rhombohedral MnFe₄Co₃ [R-3m] was studied in PBEsol, where its electronic density of states near the Fermi level (within about 0.4 eV) equals 0.740 states/eV per atom, its spin polarisation near the Fermi level equals 13.60 % and its largest atomic spin magnetic moment equals 2.682 Bohr magnetons.

Within SCAN+rVV10, copper-site titanium (Ti_Cu) in tetragonal CuBS₂ [I-42d] (Ti doping level: 25%) is found to have a total magnetization of the cell of 2.94 Bohr magnetons and a largest atomic spin magnetic moment of 1.733 Bohr magnetons.

The (11-20) facet of hexagonal CaCuSb [P6₃/mmc] (8.8 Å thick film) was studied in HSE06, where its ionization energy equals 4.26 eV.

Within PET-OMat-S (machine-learned potential), the (100) facet of tetragonal RhPd₄Ni₄ [I4/mmm] (7.9 Å thick film) is found to have a specific surface energy of 1.77 J/m2.

cubic Li₈TeS₃ [Pm-3m] was studied in r2SCAN, where its average electron effective mass equals 0.39 mₑ.

Within HISS+SOC, neutral interstitial niobium (Nbᵢ) in trigonal Ta₄Nb₂C₃ [P31m] (27 atoms per supercell) is found to have an electronic density of states near the Fermi level (within about 0.4 eV) of 0.278 states/eV per atom.

Within HSE06, zirconium-site bismuth (Bi_Zr) in monoclinic SrZrGeO₅ [C2/c] (sublattice concentration 1/4) is found to have a computed largest Eg near the Fermi energy of 2.462 eV, a computed gap between the highest occupied and lowest unoccupied levels of 1.234 eV, a total magnetization of the cell of 1 Bohr magnetons and a largest atomic spin magnetic moment of 0.214 Bohr magnetons.

Within r2SCAN+SOC, the (11-20) facet of rhombohedral Sc₂SbTe [R-3m] (6.2 Å thick film) is found to have a work function φ of 3.72 eV.

A neutral Si vacancy (9-fold site) in BaPd6Si4 [P-6m2] (33-atom cell) was studied in HISS, where its electronic density of states near the Fermi level (within about 0.4 eV) equals 0.283 states/eV per atom.

Within r2SCAN+rVV10, monoclinic HfZrTiN₂ [Cm] (remark: doubtful: it includes the strain energy of another functional's geometry) is found to have a formation energy per atom of -1.74 eV per atom.

Within r2SCAN+SOC, the (11-20) facet of trigonal Sc₃GeS₂ [P-3m1] (5.6 Å thick film) is found to have an electronic density of states near the Fermi level (within about 0.2 eV) of 0.628 states/eV per atom.

Within HSE06, selenium-site chlorine (Cl_Se) in orthorhombic Cu₂CdSiS₂Se₂ [Fmm2] (sublattice concentration 1/8) is found to have a computed largest Eg near the Fermi energy of 1.612 eV and a computed gap between the highest occupied and lowest unoccupied levels of 0.000 eV.

The (110) facet of orthorhombic HfTaW₂Si₂ [Fmm2] (8.7 Å thick film) was studied in HSE06, where its electronic density of states near the Fermi level (within about 0.2 eV) equals 0.546 states/eV per atom.

Within PBEsol, monoclinic Sn₄SeTe₃ [P2/c] is found to have a cell volume per atom of 29.8 A^3/atom.

Within r2SCAN+SOC, the (100) surface of Cs2TcBr4I2 [I4/mmm] (7.8 Å film) (remark: doubtful: it includes the strain energy of another functional's geometry) is found to have a specific surface energy of 0.11 J/m2.

Cu2HfSe3 [C2/m] was studied in PBEsol (remark: without LO-TO splitting), where its ω_max(Γ) equals 246 cm⁻¹.

Within PBEsol, vanadium-site chromium (Cr_V) in a sheet of HfVS₂Se₂ (sublattice concentration 1/6) is found to have a work function φ of 5.49 eV.

A neutral platinum-site vacancy (V_Pt) (site 3 of 4) in tetragonal Sc₂TiPt₉ [P4/mmm] (24 atoms per supercell) was studied in LAK, where its electronic density of states near the Fermi level (within about 0.4 eV) equals 0.505 states/eV per atom.

Ag5Cu4 [R3] was studied in MS0, where its electronic density of states near the Fermi level (within about 0.4 eV) equals 0.285 states/eV per atom.

orthorhombic TlFeBr₃ [Pnma] was studied in PBEsol+SOC, where its electronic density of states near the Fermi level (within about 0.4 eV) equals 0.644 states/eV per atom, its largest atomic spin magnetic moment equals 3.431 Bohr magnetons and its magnitude of the largest atomic orbital magnetic moment equals 0.146 Bohr magnetons.

Within mBEEF, a neutral indium-on-silver antisite defect (In_Ag) (site 2 of 3) in orthorhombic AuAg₅In₂ [Pbam] (32-atom simulation cell, with respect to the elemental phases) (remark: doubtful: it includes the strain energy of another functional's geometry) is found to have a formation enthalpy of 0.25 eV.

Copper-site silver (Ag_Cu) in trigonal Ni₃Cu₂Ga [P-3m1] (sublattice concentration 1/12) was studied in PBEsol, where its length of lattice vector a equals 3.989 Å, its unit cell dimension c equals 4.898 Å, its average nearest-neighbor distance at the 14-coordinate dopant site equals 2.645 Å and its relative change in mean atomic volume equals 1.446 %.

The (110) surface of Hf4RhCu [P4/mmm] (9.0 Å film) was studied in HSE06, where its computed VBM–CBM gap equals 0.00 eV.

Within PBEsol+D3(BJ), the (110) surface of Li2SiO3 [Cmc21] (4.7 Å film) is found to have an EA of 1.64 eV.